DFT results

According to r2SCAN with HSE06 band edges, a substitutional Na impurity at the Ca site (Na_Ca) in cotunnite-type CaF2 (in the growth limit that most favours this defect) (remark: further charges may be stable) has a formation energy with Fermi level at valence band top (charge 0) of 0.39 eV and a formation energy with Fermi level at valence band top (charge -1) of 2.92 eV.
According to r2SCAN, a (1 1 0)-oriented surface of double perovskite Ba2MgWO6 in Fm-3m (outermost layer 2 O, subsurface Ba2MgWO2) has a calculated gap at face of 2.88 eV.
Measurements on Mo2N (phase not stated) find a work function of 5.33 eV. According to r2SCAN, the (100) surface of Mo2N in Pbcn (ending in half a plane of N over 2 Mo) has a work function of 5.0 eV.
At the r2SCAN level, a (0 0 1)-oriented surface of tetragonal V2MnRu in P4/mmm (outermost layer Ru, subsurface V) shows a work function of 4.1 eV.
According to r2SCAN with HSE06 band edges, a substitutional Li impurity at the Mg site (Li_Mg) in rhombohedral MgSnO3 in R3c (remark: further charges may be stable) has a transition level above valence band (0/-1) of 1.42 eV and a transition level below conduction band (0/-1) of 2.72 eV.
At the r2SCAN with HSE06 band edges level, a substitutional N impurity at the O site (N_O) in monoclinic Pb4O(BO3)(PO4) in P2_1/c (lattice site 4e (0.21, 0.72, 0.16), growth environment where the defect forms most readily) (remark: further charges may be stable) shows a formation energy with Fermi level at valence band top (charge +3) of 0.38 eV, a formation energy with Fermi level at valence band top (charge +2) of 1.69 eV, a formation energy with Fermi level at valence band top (charge +1) of 2.10 eV, a formation energy with Fermi level at valence band top (charge 0) of 3.13 eV and a formation energy with Fermi level at valence band top (charge -1) of 4.37 eV.
At the r2SCAN level, a (0 0 1)-oriented surface of orthorhombic Ba2IrO5 in Pnma (outermost layer Ba, subsurface O, from the bulk band edges) shows an ionization energy of 3.5 eV.
At the HSE06 level, a (1 0 1)-oriented surface of tetragonal CrMoO4F in P4/nmm (outermost layer a half-occupied layer of Cr2O4, subsurface Mo, from the bulk band edges) shows an ionization energy of 7.3 eV.